r2SCAN run on YPt2Zn4 (space group P42/mnm), (310) surface finished: work function = 3.85 eV
r2SCAN run on Sc3AlSi2(112) slab (space group Immm) finished: work function = 3.90 eV
r2SCAN run on Ba4Cu3Mn2O4S4(013) slab (space group Ibam) finished: work function = 3.52 eV
r2SCAN run on hcp Hf(11-22) slab finished: work function = 3.67 eV [experiment: Hf (P63/mmc): work function 3.9 eV (commercially pure, 0.2-3% Zr)]
r2SCAN run on Sc6Ni2N(10-2) slab (space group P21/c), non-spin-polarized finished: work function = 3.50 eV
PBEsol run on Cu6Zn2Ge(1-11) slab (space group P-1) finished: work function = 4.79 eV
r2SCAN run on Ta5Si3N(21-32) slab (space group P63/mcm) finished: work function = 4.21 eV
r2SCAN run on YAl2 (space group Fd-3m), (110) surface finished: work function = 3.94 eV
r2SCAN run on Ti3IrO(110) slab (space group Cmcm) finished: work function = 3.51 eV
r2SCAN+rVV10 run on GeSbTe(100) slab (space group C2/m) finished: work function = 4.41 eV
r2SCAN+rVV10 run on Tl5Hg2Te5(100) slab (space group C2/m) finished: work function = 4.37 eV
r2SCAN run on Ti4GeC3 (space group P63/mmc), (10-10) surface finished: work function = 3.99 eV
PBEsol run on Pd3AgBi (space group P21/m), (010) surface finished: work function = 4.71 eV
r2SCAN run on YHf3N4(0001) slab (space group P63/mmc) finished: work function = 3.61 eV
r2SCAN+rVV10 run on Na8Cd(101) slab (space group I4/mmm) finished: work function = 2.67 eV
r2SCAN run on La2In3Sn3(112) slab (space group Pmmm) finished: work function = 3.72 eV